Simulation summary

Formula  Space group  Case  Functional  Remark  Result
MoS6TiW  -  two-dimensional crystal, uniaxially strained in-plane by -1%, normal to a shortest lattice vector  DFT-PBE  -  unit-cell parameter a 3.234 angstrom; unit cell dimension b 16.70 angstrom; mean distance to the closest neighbouring atom 2.404 angstrom; vertical height h between the lowest and highest atoms 3.202 angstrom; d_min(S–first shell) 2.380 angstrom; maximum distance from S to its first-shell neighbors 2.492 angstrom
NiPb2  Pnnm  -  DFT-PBE  doubtful  unit-cell parameter a 6.241 angstrom; unit cell dimension b 6.444 angstrom